Calculated properties

ScYS₃ in R3c / r²SCAN / E_form -2.27 eV per atom
Au₂Pt₃Mg₃B in Pmc2₁ / r²SCAN / E_form -0.61 eV per atom
IrS2 in P-1 / r²SCAN / E_form -0.41 eV per atom; vs lab value: IrS2 (Pnma): formation enthalpy -133.1 kJ/mol (298.15 K)
Be₄Se₃S in Pmn2₁ / r²SCAN / E_form -0.99 eV per atom
Ba₄O₇ in I4/mmm / r²SCAN / E_form -2.20 eV per atom
delafossite AlCuO₂ in R3̄m / r²SCAN / E_form -2.29 eV per atom
CsBa4CuTa2Nb4O20 in Pm / r²SCAN / E_form -2.98 eV per atom
AlGeAsO6 in P42nm / r2SCAN+rVV10 / E_form -2.13 eV per atom